tetragonal Ti2TaScP2 [No. 107] by HSE -> calculated energy band gap 0.00 eV
cubic Ga2CaO4 [No. 227] by HSE -> calculated energy band gap 4.49 eV
monoclinic AlGa2B2P5 [No. 8] by HSE -> calculated energy band gap 1.17 eV
tetragonal Zn2MgS3 [No. 119], under 2 GPa by B1WC -> calculated energy band gap 3.60 eV